Simulation summary

Task: estimate the HSE06 result for KMgCdInSe2S2 (space group #5).
Answer: alloy formation enthalpy from the Fmm2 parent compounds KCd2InSe2S2 and KMg2InSe2S2 0.187 meV/atom